Task: estimate the transition-state theory on RPBE with r²SCAN+rVV10's prefactor result for an individual O atom on the (110) surface of Nb (remark: the same calculation in r2SCAN+rVV10 missed its lab check on barriers).
Answer: jump rate per path along the easiest diffusion direction at 25 °C 81000 s⁻¹, jump rate per path along the easiest diffusion direction at 100 °C 3.2e+06 s⁻¹, jump rate per path along the easiest diffusion direction at 250 °C 2.1e+08 s⁻¹ and jump rate per path along the easiest diffusion direction at 400 °C 2.1e+09 s⁻¹

Task: estimate the DFT-HSE06 result for a complex of a substitutional Zn impurity at the Ga site and a N vacancy (Zn_Ga–V_N) in wurtzite GaN (charge +1, spin 1/2, about Cs symmetry, nucleus: N with 4 Ga at 1.90 to 1.98 Å, 1.9 Å from the atom with the most spin, mean of 2 alike) (remark: this charge is never the stable one).
Answer: nitrogen-14 hyperfine interaction tensor eigenvalue closest to zero 4.22 MHz, intermediate-magnitude principal value of the ¹⁴N hyperfine tensor 4.24 MHz, largest-magnitude principal value of the ¹⁴N hyperfine tensor 9.33 MHz and part of the ¹⁴N hyperfine constant a_iso due to core-electron spin polarization -1.55 MHz

Q: What does DFT-PBEsol give for the band of the Ge-O stretch of OH bonded to Ge (3 modes per cell) at the reacting site after the step O-H* + SiMe3(NMe2) → O-SiMe3* + HNMe2 on Ge(100)-(2×1) with coadsorbed OH and H (one pair per dimer, all OH along one edge of the dimer row) (in-plane cell area of 1.3 nm²) (remark: not checked against measurements; the product may have lower forms; rough, from few k-points)?
A: The infrared intensity per cell, sum of the two in-plane polarizations is 110 km/mol.

Q: What does B3LYP-D4/C-PCM give for the third activated complex formed as water breaks the Si–N bond of SiH(OH)₂-NHSiH₃ (a cluster mimicking silicon nitride) with the help of NH₃ in an aqueous medium (3 further explicit waters, etchant at 1 mol/L, associative path; at this point: Si-N breaks)?
A: The length of the Si–N bond to the leaving group is 2.407 Å and the magnitude of the imaginary vibrational frequency is 119 cm⁻¹.

Q: What does rev-vdW-DF2 on r²SCAN+rVV10 geometries give for one Cd atom on free-standing monolayer h-BN with a 21.8° tilt boundary of pentagons and heptagons, with N-N bonds (remark: the same calculation in r2SCAN+rVV10 missed its lab check)?
A: The binding energy at the most stable site, relative to the free atom (positive = bound) is 0.18 eV, the saddle-point energy for passing through, measured from the free-atom limit is 5.22 eV, the energy change from an adatom on the pristine sheet to the most stable site is -0.05 eV and the energy at the top of the pass-through path measured from the adatom state on the pristine monolayer is 5.35 eV.

Task: estimate the PBEsol on HSE06 geometries result for a complex of a substitutional Ta impurity at the Hf site and the H interstitial (Ta_Hf–Hᵢ) in monoclinic HfO₂ (charge +1, spin 1/2, about C1 symmetry, nucleus: Hf with 7 O at 2.04 to 2.24 Å, 3.53 Å from the atom with the most spin) (remark: hardly checked against measurements for such a metal; this charge is never the stable one; the isotropic part lacks core polarization).
Answer: isotropic component of the ¹⁷⁷Hf hyperfine tensor 13.6 MHz and dipolar ¹⁷⁷Hf hyperfine coupling constant T (A∥ = a_iso + 2T) -0.47 MHz

Q: What does r²SCAN-D4//ωB97X-D3(BJ) give for the gas-phase ion-pair formation e⁻ + AsCl2(hmds) → AsCl(hmds)⁺ + Cl⁻ + e⁻ (hmds: bis(trimethylsilyl)amido) (remark: not checked against measurements)?
A: The reaction threshold energy from thermochemistry at 0 K is 6.34 eV.

Q: What does harmonic transition-state theory on rev-vdW-DF2 give for the reaction Co(iPr-amd)2* → Co(CH3CH(CH2)NC(CH3)NCH(CH3)CH3)(iPr-amd)* + H* on Co/Si-terminated CoSi(100) precovered with 5.1 Cl per nm² (1.56 nm² cell, iPr-amd: N,N'-diisopropylacetamidinate) (remark: this method missed its lab check on clean surfaces' barriers; includes a transfer of charge that depends on the cell, and is probably overstated; the surface itself rearranges; the layer rearranges into a higher form than its reference, and a lower one may exist; may be too fast, as any rise to the separated fragments isn't counted)?
A: The log10(k_1/s⁻¹), forward step, T = 200 °C is -5.8, the log10(k_1/s⁻¹), forward step, T = 300 °C is -3.5 and the log10(k_1/s⁻¹), forward step, T = 400 °C is -1.9.